Task: estimate the PBE+D3(BJ) result for LaYO2I2 (space group Imma, no. 74).
Answer: mean clamped-ion dielectric constant 4.963 and direction-averaged n(0) 2.228

Q: What does PBEsol give for TiNiSi (space group F-43m) (remark: doubtful)?
A: The mean clamped-ion dielectric constant is 21.31 and the direction-averaged n(0) is 4.616.

Task: estimate the PBE+D3(BJ) result for CrO3 (space group Ama2, no. 40).
Answer: mean clamped-ion dielectric constant 4.175 and direction-averaged n(0) 2.043
In experiments on CrO3 (Ama2), the refractive index is 1.634 (film, at 193 nm).

Q: What does PBE give for wurtzite BP (space group P63mc, no. 186) (remark: doubtful)?
A: The mean clamped-ion dielectric constant is 9.099.
Experimentally, BP (zinc-blende, F-43m) has an electronic permittivity of 8.2.

Task: estimate the PBEsol result for Ge3Si3N8 (space group R-3m, no. 166).
Answer: mean clamped-ion dielectric constant 5.991

Q: What does PBE give for BaSrHfTiO6 (space group F-43m, no. 216)?
A: The mean clamped-ion dielectric constant is 5.327, the direction-averaged n(0) is 2.308 and the birefringence (ne − no) is 0.000.

Task: estimate the PBE+D3(BJ) result for α-BeBr2.
Answer: mean clamped-ion dielectric constant 3.121 and direction-averaged n(0) 1.767

Task: estimate the PBEsol result for Li2CoAlO4 (space group C2/m, no. 12) (remark: doubtful).
Answer: mean clamped-ion dielectric constant 5.130 and direction-averaged n(0) 2.265

Task: estimate the PBEsol result for BSb (space group F-43m) (remark: doubtful).
Answer: mean clamped-ion dielectric constant 11.32 and direction-averaged n(0) 3.365

Q: What does PBE give for BaSrTi2O6 (space group Fm-3m, no. 225)?
A: The mean clamped-ion dielectric constant is 6.561, the direction-averaged n(0) is 2.561 and the birefringence (ne − no) is 0.000.
In experiments on Ba0.5Sr0.5TiO3 (alloy, Pm-3m), the electronic permittivity is 5.43 (298 K, square of refractive index, film deposited at 25% OMR, refractive index squared) and the refractive index is 2.45 (film, at 470 nm, 298 K).

Task: estimate the PBEsol result for K3RbNa4Te4 (space group P-43m, no. 215).
Answer: mean clamped-ion dielectric constant 3.978, direction-averaged n(0) 1.994 and birefringence (ne − no) 0.000

Task: estimate the BLYP result for HfGeO4 (space group Cmmm, no. 65).
Answer: mean clamped-ion dielectric constant 4.609 and direction-averaged n(0) 2.147

Task: estimate the r2SCAN result for NaYSeS (space group Cm, no. 8).
Answer: mean clamped-ion dielectric constant 5.050 and direction-averaged n(0) 2.247

Q: What does PBE give for B1 SrTe?
A: The mean clamped-ion dielectric constant is 5.939, the direction-averaged n(0) is 2.437 and the birefringence (ne − no) is 0.000.
Measurements on it find a refractive index of 2.41 (at 589 nm).

Q: What does PBE+D3(BJ) give for Mg2BrCl3 (space group Cm, no. 8)?
A: The mean clamped-ion dielectric constant is 3.005 and the direction-averaged n(0) is 1.734.

Task: estimate the PBEsol result for KNa2N9 (space group C2/m, no. 12).
Answer: mean clamped-ion dielectric constant 2.335 and direction-averaged n(0) 1.528